Calculated properties

IrGd₆O₁₂ [R-3], (11-20) face, Gd termination above O by r²SCAN => filled surface-state level above E_v 0.19 eV, tensile surface stress τ averaged over in-plane directions 1.1 N/m
NiS₃O₉ [Cc], (010) face, a half-occupied layer of Ni termination above O by r²SCAN+U => filled surface-state level above E_v 0.60 eV, energy of the lowest unoccupied surface state below the CBM 0.32 eV, tensile surface stress τ averaged over in-plane directions -0.1 N/m